Simulation summary

a Si vacancy near the interface of coherently strained Si₀.₇₅Ge₀.₂₅ on a Si(001) substrate (distance from interface 1 into Si₀.₇₅Ge₀.₂₅ = 4.8 Å, 4 bonds to Si) was studied in DFT-HSE06 (remark: one site in one model; one charge is only metastable; the defect moves or rebonds away from this site; includes a wider rearrangement of the stack; this method missed its lab check), where its +2/0 trap level above the Si₀.₇₅Ge₀.₂₅ valence band edge equals -0.20 eV, its CTL (+2/0) depth below the Si₀.₇₅Ge₀.₂₅ CBM equals 1.11 eV, its (+2/0) charge transition level above the Si VBM equals 0.07 eV, its separation of the Si conduction-band bottom from the +2/0 charge-state transition level, E_CBM − ε equals 1.06 eV, its +1/0 trap level above the Si₀.₇₅Ge₀.₂₅ valence band edge equals -0.21 eV and its CTL (+1/0) depth below the Si₀.₇₅Ge₀.₂₅ CBM equals 1.13 eV.
A Si dangling bond (backed by three Si, a centre of the Pb family) with N in place of the Si near the interface of SiO₂ on pseudomorphic Si₀.₇₅Ge₀.₂₅(110) with the in-plane lattice constant of Si (at a depth of 0.8 Å in the Si₀.₇₅Ge₀.₂₅ from interface 2) was studied in TASK (remark: one site in one model; one charge is only metastable; the same calculation in HSE06 missed its lab check), where its 0/-2 trap level above the Si₀.₇₅Ge₀.₂₅ valence band edge equals 1.64 eV.
Within DFT-HSE06, a Si vacancy near the interface of HfO2/SiO2 on Si0.75Ge0.25(001) strained to Si (7.3 Å into the Si0.75Ge0.25 from interface 1, the upper (001) face of Si0.75Ge0.25 against SiO2, at a site bonded to 2 Ge + 2 Si) (remark: one site in one model; one charge is only metastable; a nearby site is lower; a lower state of another sort isn't counted; not converged with the cell's size; this method missed its lab check) is found to have a +2/+1 trap level above the Si₀.₇₅Ge₀.₂₅ valence band edge of -0.33 eV, a CTL (+2/+1) depth below the Si₀.₇₅Ge₀.₂₅ CBM of 1.24 eV, an E(+2/+1) − EV, with EV of amorphous SiO₂ of 3.91 eV, a trap depth below the conduction band of amorphous SiO₂, +2/+1 transition of 3.56 eV, an E(+2/+1) − EV, with EV of amorphous HfO₂ of 3.15 eV and a trap depth below the conduction band of amorphous HfO₂, +2/+1 transition of 2.40 eV.